DFT results

Compound & Space group & Case & Functional & Remark & Result \\
\hline
rutile (TiO2) & - & vanadium-for-Ti substitution, 1 in 8 & PBEsol & - & largest spin moment on one atom 0.831 μB \\
HfGeSi2O8 & I-4m2, tetragonal & - & SevenNet-l3i5 (machine-learned potential) & - & volume 10.4 Å³ per atom \\
CdScInSe4 & P222, orthorhombic & - & LDA & - & shear modulus (Hill average) 13.08 GPa; Young's modulus (Hill average) 35.19 GPa; highest zone-centre vibration of the computed cell 296.2 cm⁻¹; energy of mixing from CdIn2Se4 and CdSc2Se4 in the P-42m structure 17.09 meV/atom; Poisson's ratio (Hill average) 0.346; longitudinal speed of sound in a polycrystal 3.289 km/s \\
PbCdTe2 & R-3m & (10-10) surface, 7.8 Å film & r²SCAN & doubtful: it includes the strain energy of another functional's geometry & surface energy 0.29 J/m² \\
NaLiO4 (110) surface & P2/m, monoclinic & 10.2 Å film & MACE-MPA-0 (machine-learned potential) & - & surface energy 0.18 J/m² \\
Bi2Sb2S3Te3 & Cm, monoclinic & - & PBE+D3(BJ) & - & formation energy -0.25 eV per atom \\
Sc4AlInN6 & Cm, monoclinic & - & MACE-MPA-0 (machine-learned potential) & - & bulk modulus 202 GPa \\
tetragonal rutile VO2 (001) surface & - & 4.2 Å film & LDA & - & net magnetic moment 0.11 μB per atom \\
YTaSe6 & Pm, monoclinic & freestanding sheet, 1 layer & LDA & - & computed band gap 0.00 eV \\
SbAsTa2O8 & P1, triclinic & - & PBEsol & - & mean distance from Sb to its 3 nearest neighbours 2.068 Å \\
LaAu2Sn (110) surface & Fm-3m, cubic & 10.3 Å film & MACE-MPA-0 (machine-learned potential) & - & surface energy 0.69 J/m² \\
Ti2GeSi3 & C222, orthorhombic & Al-for-Si substitution (Al_Si) (next to 3 Ge, 6 Si and 5 Ti), 1 in 12 & PBEsol & - & lattice constant a 8.293 Å; lattice constant b 8.597 Å; lattice constant c 4.834 Å; mean distance from the doped site to its 14 nearest neighbours 2.848 Å; change in volume per atom 1.058 % \\